When the ligand transfer F* + Zn(C2H5)2 → C2H5* + ZnF(C2H5), which hands C2H5 to the added Zr atom (originally bonded to 6 F) on β-ZrF4(100) with one added ZrF4 unit (1.54 nm² cell) is calculated with HSE06-D3(BJ)//r2SCAN+rVV10 (remark: r2SCAN+rVV10 missed its lab check on barriers; a lower path may exist), the intrinsic activation energy (relative to the adsorbed reactant) is 0.31 eV, the energy of the TS referenced to the separated reactants is -0.48 eV and the activation energy of the reverse reaction, measured from the adsorbed products is 0.19 eV.